Simulation summary

orthorhombic HgMg2Se3 (space group Cmc2_1) by r²SCAN → formation energy -1.1 eV/atom
trigonal Hf3C2O (space group P-3m1) by r²SCAN → formation energy -1.7 eV/atom